Crystal	Space group	System	Functional	Result	experimental value
orthorhombic In1 Rh2 Sn3	Cmmm, orthorhombic	-	r²SCAN	volume per atom 19.7 Å³/atom	-
10 µm of 3C-C, doped to 5e16 cm⁻³	-	-	VASP (PBE)	reverse breakdown voltage 425 V; electric field for an electron ionisation coefficient of 10⁴ cm⁻¹ 5.71 MV/cm; electron drift velocity vd at breakdown 1.60 10⁷ cm/s; impact ionization (II) threshold for holes 6.28 eV	-
ZrRh	Pm-3m	(211) surface	r²SCAN+rVV10	E_surf 1.92 J/m2	-
PaAl4	Cmcm	-	r²SCAN	magnetic moment 0.00 Bohr magnetons per atom	-
CsTi3S6	P-31m	-	GGA-PBE	volume per atom 26.7 Å³/atom	-
Cd2OCl2	P-3m1	(0001) surface	r²SCAN+rVV10	IP 7.92 eV	-
PaIr3Be	Pm-3m	-	r²SCAN	magnetic moment 0.00 Bohr magnetons per atom	-
Re10Ga11Si9	P1	(001) surface	RPBE	E_ads(C) from RPBE 2.22 eV; E_ads(O) from RPBE -0.21 eV; carbon adsorption energy minus oxygen adsorption energy calculated with the RPBE functional 2.42 eV	-
orthorhombic Ga2 La1 Ni1	Cmcm, orthorhombic	-	r²SCAN	theoretical band gap 0.00 eV	-
(0001) trigonal Ce1 Li2 N2 surface	P-3m1, trigonal	-	r²SCAN+rVV10	E_surf 0.85 J/m2	-
GeS	Pca21	-	vdW-DF3-opt2	formation energy from the elements -0.31 eV atom⁻¹	GeS (orthorhombic, Pnma): formation enthalpy = -69 kJ/mol, or -0.358 eV/atom
tetragonal C1 Si2 U1 V2	P4/mmm, tetragonal	-	r²SCAN	volume per atom 14.3 Å³/atom	-